Task: estimate the PBEsol result for a neutral vacancy on the Zn sublattice in ZnCdSSe (R3m, No. 160) (supercell size: 28 atoms).
Answer: average outward displacement of the defect's nearest neighbors -0.103 Å and greatest distance moved by any host atom 0.174 Å

Q: What does PBE give for a neutral vacancy on the Mn sublattice in manganese monoxide (R-3m, No. 166) (32-atom supercell at +4.5% (0001) epitaxial strain)?
A: The average outward displacement of the defect's nearest neighbors is 0.233 Å and the greatest distance moved by any host atom is 0.491 Å.

Q: What does PBEsol give for a neutral vacancy on the O sublattice (3-fold site) in magnesium metavanadate (Amm2, No. 38) (supercell size: 36 atoms)?
A: The average outward displacement of the defect's nearest neighbors is 0.410 Å and the greatest distance moved by any host atom is 1.292 Å.

Task: estimate the PBE result for a neutral O vacancy in Na2SeO (P4/mmm) (32-atom cell).
Answer: average outward displacement of the defect's nearest neighbors 0.145 Å and greatest distance moved by any host atom 0.243 Å